First-principles data

ThCo₂GeAs in #107 by r2SCAN (remark: the magnetic order is undecided) -> magnetization M 0.36 Bohr magnetons per atom
KYSiSe₄ in #4 by r2SCAN+rVV10 -> magnetization M 0.00 Bohr magnetons per atom